crystal	symmetry	case	functional	remark	result
GdRuO4	P-1	-	r2SCAN	-	mean phonon frequency (Gd) 128 cm-1; mean phonon frequency (Ru) 252 cm-1; mean phonon frequency (O) 423 cm-1
SrZnSn	P63/mmc	holes	HSE06 + spin-orbit coupling	-	Seebeck coefficient at 300 K (doping 1e+18 per cm³) -28 μV/K; Seebeck coefficient at 300 K (doping 1e+19 per cm³) -25 μV/K; Seebeck coefficient at 300 K (doping 1e+20 per cm³) 13 μV/K
InGaTeO6	P-31c	-	r2SCAN	-	strongest infrared line 519 cm-1; strongest infrared line's intensity 1921 km/mol; total infrared intensity 6132 km/mol; highest polar longitudinal frequency 754 cm-1
lutetium titanium oxide (Lu2TiO5)	Pnma	-	r2SCAN	-	strongest infrared line 346 cm-1; strongest infrared line's intensity 1344 km/mol; total infrared intensity 7740 km/mol; highest polar longitudinal frequency 889 cm-1
platinum iridium oxide (Pt2IrO6)	C2/m	calculated at 300 K	r²SCAN+rVV10	-	cubic forces at classical thermal displacements percent of harmonic 12; four phonon percent of heat carrying phonons scattering 6; tunnelling percent of conductivity 0.00
Co7NiSi16	Fm-3m	at 300 K	r2SCAN	metallic, and in good metals electrons carry most of the heat; the lattice part leaves out scattering by electrons, so may be too high	electronic thermal conductivity by Wiedemann Franz at 300 K 79 W/(m K); lattice thermal conductivity 23 W/(m K); isotopically pure lattice thermal conductivity 23 W/(m K); lattice thermal conductivity in 100 nm grains 15 W/(m K); lattice thermal diffusivity 8.2 mm²/s; isochoric heat capacity 2.77 MJ/(m³ K); heat capacity weighted anharmonic linewidth percent of frequency 0.65
CaAl2Si2-type BaMg2As2	P-3m1	-	HSE06	-	electronic permittivity 7.80; refractive index 2.79; birefringence 0.033; reflectance below the gap 0.223; electronic polarisability 22.1 Å³ per formula unit
Y-Ir-Pt-Sn compound Y3IrPt2Sn3	P-62m	-	r2SCAN	-	superconducting temperature at other mu star (0.10) 0.00 K; superconducting temperature at other mu star (0.16) 0.00 K
magnesium palladium platinum oxide (MgPd2PtO6)	Cmmm	calculated at 300 K	r2SCAN	-	frequency below which heat is carried in 100 nm grains (50%) 110 cm-1; frequency below which heat is carried in 100 nm grains (90%) 324 cm-1
BaIn2Se2S2	Cccm	p-type transport	r²SCAN + spin-orbit coupling	-	highest power factor over relaxation time (300 K) 6.7 ×10¹⁰ W/(m K² s); highest power factor over relaxation time (600 K) 18 ×10¹⁰ W/(m K² s); highest power factor over relaxation time (900 K) 27 ×10¹⁰ W/(m K² s)
PbFCl-type strontium fluoride chloride	-	-	r2SCAN	-	rms displacement at 298 K (Sr, c) 0.098 Å; rms displacement at 298 K (Sr, perpendicular to c) 0.089 Å; rms displacement at 298 K (Cl, c) 0.108 Å; rms displacement at 298 K (Cl, perpendicular to c) 0.112 Å; rms displacement at 298 K (F, c) 0.106 Å; rms displacement at 298 K (F, perpendicular to c) 0.100 Å
Cs2LiScI6	P-3m1	electrons	HSE06 + spin-orbit coupling	-	Seebeck coefficient at 900 K (doping 1e+18 per cm³) -759 μV/K; Seebeck coefficient at 900 K (doping 1e+19 per cm³) -561 μV/K; Seebeck coefficient at 900 K (doping 1e+20 per cm³) -364 μV/K; Seebeck coefficient at 900 K (doping 1e+21 per cm³) -174 μV/K